Calculated properties

| formula | space group | theory | max. atomic-sphere spin moment m$_s$ [μB] | average spin splitting within 1 eV below the valence band maximum [eV] | splitting between spin-up and spin-down bands averaged over the bottom 1 eV of empty states [eV] | ΔE (lowest non-altermagnetic order minus lowest altermagnetic order) [meV per magnetic atom] |
|---|---|---|---|---|---|---|
| LaMn$_4$O(BO$_3$)$_3$ | Cm | r2SCAN+U | 4.24 | 0.019 | 0.025 | 1.8 |